With r2SCAN, we obtain for SmLiO2 (#14) a highest infrared-active longitudinal optical mode frequency of 694 cm⁻¹.